Computed values

When cubic nickel oxide(100) (Fm-3m, cubic) is calculated with r2SCAN meta-GGA, the ionization energy is 4.8 eV. Experiment gives NiO (Fm-3m) an ionisation energy of 5.4 eV.

When tetragonal Bi2SnZn(102) (I-42d, tetragonal) is calculated with r²SCAN+rVV10, the work function is 4.3 eV.

We ran RPA, on RPBE's structures on tetragonal Ir2SrGe2(001) (I4/mmm, tetragonal) and found that its adsorption energy of CO in the RPA is -0.29 eV.

We ran r²SCAN+rVV10 on rhombohedral BiAsSe3(01-18) (R3m, rhombohedral) and found that its surface energy is 0.3 J/m2.

We ran r2SCAN meta-GGA on MnPtZn2 (Pmmn) and found that its shear modulus is 56 GPa and its Young's modulus is 147 GPa.

We ran r²SCAN, against HSE06's band edges on Sr on Y's site in α-Y2Si2O7 (P-1) and found that its defect's acceptor level, above the valence-band top is 1.35 eV and its defect's deepest level, from the nearer band edge is 1.35 eV.

When monoclinic Zn2Li3SbO6 (C2/m, monoclinic) is calculated with r²SCAN+rVV10, the depth of the self-trapped hole's level is 1.71 eV and the hole self-trapping energy is 0.63 eV.

When CuAu-I ordered GaInAs2 is calculated with DD-RSH-CAM, the theoretical band gap by DD-RSH-CAM is 0.80 eV. Experiment gives Ga0.5In0.5As (alloy, F-43m) a band gap of 0.72 eV (polycrystal, 300 K, direct, n = 5e16 to 2.5e18 cm-3, photoconductivity).

When CuPt-ordered AlGaAs2 (temperature: 300, carriers: electrons, doping: 19) is calculated with r2SCAN meta-GGA, the mobility of electrons at 300 K by AMSET along the second-best axis is 3534 cm²/(V s), the share of polar phonons in the pure crystal's scattering of electrons at 300 K is 92 %, the rate at which polar phonons scatter electrons in the pure crystal at 300 K is 5.3 per ps, the mobility with 10¹⁹ electrons per cm³ at 300 K by AMSET is 856 cm²/(V s), the conductivity with 10¹⁹ electrons per cm³ at 300 K by AMSET is 1371 S/cm and the peak power factor with electrons at 300 K by AMSET along the best axis is 12.7 μW/(cm K²).

When MoSi2-type MoU2 is calculated with r²SCAN+rVV10, the largest atomic moment is 0.98 μB, the magnetisation is 0.00 T, the size of the spin polarisation at Fermi level is 0.00 % and the lead of parallel spins over the best other order is -6 meV per magnetic atom.

We ran r2SCAN meta-GGA on tetragonal Co8Si (I4/mmm, tetragonal) and found that its volume is 11 Å³/atom.

We ran r2SCAN meta-GGA on monoclinic Rh8ScSr7Te8O48 (C2, monoclinic) and found that its bulk modulus is 111 GPa.

We ran r2SCAN meta-GGA on MgNi2Ge2 (Cmcm) and found that its density is 6.23 g/cm³, its energy above competing phases is 84 meV/atom, its cohesive energy is 4.00 eV/atom and its states at Fermi level is 0.35 per eV per atom.

We ran r2SCAN meta-GGA on cubic uranium trisilicide (Pm-3m, cubic) and found that its bulk modulus is 122 GPa.

When Ca2BiO2(AsO4) (Cmc21) is calculated with r2SCAN meta-GGA, the density is 5.20 g/cm³, the energy above competing phases is -28 meV/atom and the cohesive energy is 4.92 eV/atom.

When hexagonal PbZnLa (P63/mmc, hexagonal) is calculated with r2SCAN meta-GGA, the density is 8.34 g/cm³, the energy above competing phases is -58 meV/atom, the cohesive energy is 3.40 eV/atom and the states at Fermi level is 0.09 per eV per atom.

When rhombohedral GaCdAsS (R3m, rhombohedral) is calculated with HSE06 hybrid DFT, the theoretical least direct gap is 1.36 eV and the density is 4.99 g/cm³.

When CrB-type PtHf(110) is calculated with r2SCAN meta-GGA, the surface energy is 2.0 J/m2.

When a neutral N-site vacancy in monoclinic ZrHf5N6 (C2/m, monoclinic) is calculated with r2SCAN meta-GGA, the change of the net moment by a vacancy is 0.00 μB.

When tetragonal Zr4YN5 (I4/m, tetragonal) is calculated with r2SCAN meta-GGA, the net magnetic moment is 0.0 μB/atom.

We ran HSEsol on cubic Ti2Sc2O7 (Fd-3m, cubic) and found that its theoretical least direct gap is 4.01 eV, its density is 4.33 g/cm³ and its energy above competing phases is 85 meV/atom.

We ran r2SCAN meta-GGA on tetragonal Cu16PdNi47 (I4/mmm, tetragonal) and found that its density is 9.35 g/cm³, its energy above competing phases is 61 meV/atom, its cohesive energy is 4.40 eV/atom and its states at Fermi level is 0.81 per eV per atom.

We ran r2SCAN meta-GGA on orthorhombic HgMg4S5 (Cmc21, orthorhombic) and found that its electrons' distance to the next band at their edge is 0.94 eV, its holes' least distance to the next band, among the states near their edge is 0.00 eV, its hole mass in the lightest direction is 1.58 mₑ, its hole mass in the heaviest direction is 31.97 mₑ, its distance from the holes' edge to the other spin's is 0.00 eV and its holes' distance to the next band at their edge is 0.02 eV.

We ran r²SCAN+rVV10 on orthorhombic Tl2SeS(001) (Fmmm, orthorhombic) (remark: may be polar) and found that its surface energy is 0.6 J/m2.